DFT results

Crystal & Space group & Case & Theory & Remark & Result \\
\hline
trigonal NaLi2AcP2 & P-3m1, trigonal & - & GGA-PBEsol & doubtful & relative permittivity ε_r (electronic contribution, averaged over directions) 10.35; n_∞ (orientational average) 3.216 \\
CuHgScTe3 & Cm & - & GGA-PBEsol & doubtful & relative permittivity ε_r (electronic contribution, averaged over directions) 12.20; n_∞ (orientational average) 3.493 \\
monoclinic ordered Mg0.25Zn0.75O & Pm, monoclinic & +1.5% uniaxial strain along [001] & GGA-PBEsol & doubtful & relative permittivity ε_r (electronic contribution, averaged over directions) 4.420; n_∞ (orientational average) 2.103 \\
cubic Rb3VTe4 & I-43m, cubic & - & GGA-PBEsol & doubtful & relative permittivity ε_r (electronic contribution, averaged over directions) 6.593; n_∞ (orientational average) 2.568 \\
tetragonal Pb2Hg3Te5 & I-4m2, tetragonal & - & GGA-PBEsol & doubtful & relative permittivity ε_r (electronic contribution, averaged over directions) 13.65; n_∞ (orientational average) 3.695 \\
cubic MgTiIrGa & F-43m, cubic & - & HLE16 & doubtful & relative permittivity ε_r (electronic contribution, averaged over directions) 26.18; n_∞ (orientational average) 5.116 \\
orthorhombic RbAu2PSe4 & I222, orthorhombic & - & GGA-PBEsol & doubtful & relative permittivity ε_r (electronic contribution, averaged over directions) 7.302; n_∞ (orientational average) 2.702 \\
tetragonal CsLiHgTe2 & I-4m2, tetragonal & - & r²SCAN & doubtful & relative permittivity ε_r (electronic contribution, averaged over directions) 6.542; n_∞ (orientational average) 2.558 \\
CdAl2O4 & R3m & - & LDA & - & relative permittivity ε_r (electronic contribution, averaged over directions) 3.744; n_∞ (orientational average) 1.935; refractive index difference n_e − n_o 0.037 \\
triclinic ordered LiCNSe0.5S0.5 & P1, triclinic & P1 order with 67% unlike pairs & EV93 & - & relative permittivity ε_r (electronic contribution, averaged over directions) 2.484; n_∞ (orientational average) 1.576 \\
monoclinic RbKTe5 & Cm, monoclinic & - & N12 & doubtful & relative permittivity ε_r (electronic contribution, averaged over directions) 14.98; n_∞ (orientational average) 3.871 \\
cubic LiNbRhTl & F-43m, cubic & - & GGA-PBEsol & doubtful & relative permittivity ε_r (electronic contribution, averaged over directions) 27.35; n_∞ (orientational average) 5.230 \\
CaZn2O3 & P3m1 & - & GGA-PBEsol & doubtful & relative permittivity ε_r (electronic contribution, averaged over directions) 4.549; n_∞ (orientational average) 2.133 \\
tetragonal ordered TiSi0.5Ge0.5O4 & I-4m2, tetragonal & - & EV93 & - & relative permittivity ε_r (electronic contribution, averaged over directions) 5.780; n_∞ (orientational average) 2.404; refractive index difference n_e − n_o -0.020 \\
tetragonal Cs4KCuO2Se & P4/mmm, tetragonal & - & GGA-PBEsol & doubtful & relative permittivity ε_r (electronic contribution, averaged over directions) 3.661; n_∞ (orientational average) 1.913 \\
tetragonal MgZn2O3 & I-4m2, tetragonal & +2% biaxial strain in the (110) plane, other dimensions held & GGA-PBEsol & doubtful & relative permittivity ε_r (electronic contribution, averaged over directions) 4.321; n_∞ (orientational average) 2.079 \\